First-principles data

Q: What does DFT-HSE06 give for Sb on the Zn site (Sb_Zn) in Mg2ZnO3 [P-3m1] (1 of 6 replaced) (remark: doubtful)?
A: The net spin moment of the cell is 0.500 μB and the largest spin moment on one atom is 0.032 μB.

Q: What does MACE-MPA-0 (machine-learned potential) give for a (001)-oriented ordered NiGe0.5Si0.5 surface [P21/m] (d_slab = 11.3 Å)?
A: The surface energy is 1.30 J/m2.

Q: What does vdW-DF-C09 give for GeBi2Se2Te2 [R3m]?
A: The volume is 29.8 Å³/atom.

Task: estimate the DFT-PBE result for the (10-10) surface of CdZn2Se3 [P63mc] (10.6 Å film) (remark: doubtful: it includes the strain energy of another functional's geometry).
Answer: surface energy 0.28 J/m2

Task: estimate the HSE06@PBE result for an isolated sheet of ordered SnS1.5Se0.5 [C2/m] (2 monolayers).
Answer: theoretical smallest direct gap 1.710 eV

Task: estimate the r²SCAN+D4 result for a (0001)-oriented surface of sapphire (Al2O3) (d_slab = 6.6 Å).
Answer: ionization energy 7.24 eV

Q: What does DFT-PBEsol give for B4P3N [P63mc]?
A: The density is 3.109 g/cm³, the mean distance to the nearest neighbour is 1.734 Å, the lattice constant a is 6.069 Å, the lattice constant c is 5.030 Å, the mean distance from N to its 4 nearest neighbours is 1.631 Å and the mean distance from P to its 4 nearest neighbours is 1.957 Å.

Q: What does MACE-MPA-0 (machine-learned potential) give for Co on the Al site (Co_Al) (site 2 of 2) in Sc2InAl2N5 [R3m] (1 of 8 replaced)?
A: The substitution energy is 3.92 eV.